| formula | case | functional | remark | reorganization energy in charge state 0, from the optimized geometry of charge state -1 [eV] | Huang–Rhys factor for lattice relaxation after the charge-state change -1 → 0, evaluated in charge state 0 | energy of the effective phonon mode at charge 0, 1D configuration coordinate for the 0/-1 transition [meV] | reorganization energy in charge state -1, from the optimized geometry of charge state 0 [eV] | Huang–Rhys factor for lattice relaxation after the charge-state change 0 → -1, evaluated in charge state -1 | energy of the effective phonon mode at charge -1, 1D configuration coordinate for the 0/-1 transition [meV] |
|---|---|---|---|---|---|---|---|---|---|
| baddeleyite-type hafnium oxide | complex formed by an O-site vacancy and Zr on the Hf site, O sublattice position coordinated by 4 Hf atoms, mean separation 2.20 Å, total spin magnetization 0 μB (charge state 0), 1 μB (charge state -1) | DD-r2SCAN | such values missed their lab check | 0.86 | 20 | 34 | 0.79 | 18 | 33 |